Computed values

Crystal & Case & Functional & Remark & ΔEb for hole capture, q = +2 (classical, from potential energy curves along the configuration coordinate) [eV] \\
\hline
baddeleyite-type HfO2 & C_O–H_i, O sublattice position coordinated by 3 Hf atoms, mean separation 2.08 Å, total spin magnetization 0 μB (charge state +3), 1 μB (charge state +2), metastable state of the +3 defect & hybrid DFT (HSE06) & it has rearranged away from the named sites; one charge is never the lowest (negative U); the carrier changes its orbital on the way; one vibration describes it poorly; the host also self-traps holes; such barriers missed their lab check, and real ones can be far lower & 0.05 \\